Simulation summary

monoclinic ZrO2 (P21/c), Cu on Zr's site, charge +2, spin 3/2, about C1 symmetry, nucleus: Zr with 7 O at 2.04 to 2.36 Å, 2.36 Å from the atom with the most spin by DD-PBE0 on HSE06 geometries (remark: not checked against measurements; a lower, rearranged state exists; the ground state is unsure) → e²qQ/h (⁹¹Zr) -35.9 MHz
ordered Hf0.5Zr0.5O2 (Pc), F_O defect, polar orthorhombic phase, Hf and Zr in alternate (001) planes, charge 0, spin 1/2, on the O site with 1 Hf and 2 Zr at a mean 2.11 Å, about C1 symmetry, nucleus: Zr with 7 O at 2.07 to 2.22 Å, 3.33 Å from the atom with the most spin by PBEsol on HSE06 geometries (remark: not checked against measurements) → e²qQ/h (⁹¹Zr) 15.5 MHz